Formula & Case & Functional & Remark & Result \\
\hline
perovskite SrTiO3 with 1 Hf for Ti in 4 formula units & (110) film at +2% biaxial strain, space group P1, pseudocubic axes a ≤ b & GGA-PBEsol & not checked against measurements; for one orientation of the dopants & a-axis length 3.949 Å; lattice parameter b 3.955 Å; c 4.021 Å; formula unit volume V_fu 62.77 Å^3; average cation–anion–cation bond angle between linked octahedra 166.4 °; maximum deviation of the cell angles from 90° 2.0 ° \\
rutile TiO2 & (001) film at -1% biaxial strain, space group P42/mnm, the ideal rutile cell's axes a ≤ b & DFT-LDA & not checked against measurements & a-axis length 4.506 Å; lattice parameter b 4.506 Å; c 2.939 Å; formula unit volume V_fu 29.84 Å^3 \\